DFT results

| crystal | symmetry | case | method | largest lasting moment of a d shell in the paramagnet [μB] | largest instantaneous moment of a d shell [μB] |
|---|---|---|---|---|---|
| delafossite AgAlO2 | R-3m | Ni-for-Al substitution, doped with 14.3% nickel | PBEsol+DMFT | 1.533 | 1.706 |